Within GGA-PBEsol, TiRuTe [F-43m, No. 216] (on the lattice of TiFeTe) (remark: doubtful) is found to have a harmonic mean of the directional hole effective masses of 0.626 m₀.
CaSnZr2O6 [P4/mmm, No. 123] was studied in GGA-PBE (remark: doubtful), where its harmonic mean of the directional hole effective masses equals 1.594 m₀.
Within PBE+D3(BJ), AlScO3 [P3m1, No. 156] (remark: doubtful) is found to have a harmonic mean of the directional hole effective masses of 4.410 m₀.
Within GLLB-SC, Sn3Si7 [Imm2] is found to have a harmonic mean of the directional hole effective masses of 0.178 m₀.
sinoite (disilicon dinitride oxide) (-2.4% biaxial strain in the (001) plane) was studied in GGA-PBEsol (remark: doubtful), where its harmonic mean of the directional hole effective masses equals 4.828 m₀.
Within GGA-PBE, BiInGa2O6 [R3, No. 146] (+2.4% shear strain between [1-100] and [0001]) (remark: doubtful) is found to have a harmonic mean of the directional hole effective masses of 2.150 m₀.
CdZnSiTe4 [Aem2] was studied in GGA-PBEsol, where its harmonic mean of the directional hole effective masses equals 0.305 m₀ and its configurational energy (I-4 ordering taken as zero) equals 1.496 meV atom⁻¹.
ordered Mg0.5Zn0.5WO4 [P2, No. 3] (+2% biaxial strain in the (001) plane, other dimensions held) was studied in GGA-PBEsol (remark: doubtful), where its harmonic mean of the directional hole effective masses equals 2.391 m₀.
ordered RbBr0.75Cl0.25 [Im-3m, No. 229] was studied in GGA-PBEsol, where its harmonic mean of the directional hole effective masses equals 1.064 m₀, its Voigt–Reuss–Hill shear modulus equals 10.14 GPa, its Young's modulus (Voigt–Reuss–Hill average) equals 25.53 GPa, its elastic stiffness coefficient c11 equals 38.65 GPa and its elastic stiffness coefficient c12 equals 7.15 GPa.
Within rev-vdW-DF2, ordered In0.75Al0.25P [Pm, No. 6] (on the lattice of In3AlAs4) is found to have a harmonic mean of the directional hole effective masses of 0.115 m₀.
Within GGA-PBE, MgZn5O6 [P31m, No. 157] (-2.25% biaxial strain in the (0001) plane, other dimensions held) is found to have a harmonic mean of the directional hole effective masses of 0.619 m₀, a strain-induced change in total energy of 12.41 meV atom⁻¹ and an average in-plane stress (σxx + σyy)/2 (tensile > 0) of -7.168 GPa.
ordered Sn0.25Ge0.25Si0.5O2 [Pmmm, No. 47] (+2.4% uniaxial strain along [010]) was studied in LDA, where its harmonic mean of the directional hole effective masses equals 1.460 m₀.